First-principles data

## Au7In3Sn2Bi3 (space group P3m1, no. 156), -1.5% biaxial strain in the (0001) plane, other dimensions held
DFT (PBE) results
average nearest-neighbor distance: 2.870 Å
minimum distance from Au to its nearest neighbors: 2.775 Å
d_max from Au to its first coordination shell: 3.380 Å

## In4BP5 (space group Cm, no. 8), +2% biaxial strain in the (001) plane, other dimensions held
r2SCAN meta-GGA results
average nearest-neighbor distance: 2.356 Å
minimum distance from In to its nearest neighbors: 2.541 Å
d_max from In to its first coordination shell: 2.634 Å

## CrVO3 (space group R3c, no. 161), +1% biaxial strain in the (0001) plane, other dimensions held
DFT (PBEsol) results
average nearest-neighbor distance: 1.950 Å
minimum distance from V to its nearest neighbors: 1.948 Å
d_max from V to its first coordination shell: 2.016 Å

## beta-Ge3N4 (space group P63/m), +1% biaxial strain in the (0001) plane, other dimensions held
DFT (PBEsol) results
average nearest-neighbor distance: 1.848 Å
minimum distance from Ge to its nearest neighbors: 1.848 Å
d_max from Ge to its first coordination shell: 1.863 Å

## Cs3Bi7Se12 (space group Cm, no. 8), +2% uniaxial strain along [100], other dimensions held
DFT (PBEsol) results
average nearest-neighbor distance: 2.955 Å
minimum distance from Se to its nearest neighbors: 2.790 Å
d_max from Se to its first coordination shell: 3.177 Å

## WZ aluminum arsenide, +4.5% shear strain between [0001] and [11-20]
DFT (PBEsol) results
average nearest-neighbor distance: 2.448 Å
minimum distance from Al to its nearest neighbors: 2.448 Å
d_max from Al to its first coordination shell: 2.467 Å

## Cd3In2GeO8 (space group Cm), on the lattice of Cd3In2SiO8
DFT-LDA results
average nearest-neighbor distance: 2.023 Å
mean distance d_avg of the 6 nearest atoms from the Ge site: 1.956 Å

## CuGaS2 (space group P3m1), -4.5% biaxial strain in the (0001) plane, other dimensions held
DFT (PBE) results
average nearest-neighbor distance: 2.222 Å
minimum distance from Cu to its nearest neighbors: 2.226 Å
d_max from Cu to its first coordination shell: 2.247 Å

## titanium monosilicide (space group R-3m, no. 166), on the lattice of TiAl
DFT (PBE) results
average nearest-neighbor distance: 2.867 Å
mean distance d_avg of the 12 nearest atoms from the Si site: 2.875 Å

## Y3In5N8 (space group Cmm2, no. 35), on the lattice of Y3Sc5N8
DFT-LDA results
average nearest-neighbor distance: 2.269 Å
mean distance d_avg of the 6 nearest atoms from the In site: 2.285 Å

## SrSb2O6 (space group P-31m), on the lattice of SrBi2O6
DFT (PBEsol) results
average nearest-neighbor distance: 2.117 Å
mean distance d_avg of the 6 nearest atoms from the Sb site: 2.050 Å

## VNbS2Se2 (space group P3m1, no. 156), on the lattice of MoNbS2Se2
PBE+D3(BJ) results
average nearest-neighbor distance: 2.450 Å
mean distance d_avg of the 6 nearest atoms from the V site: 2.434 Å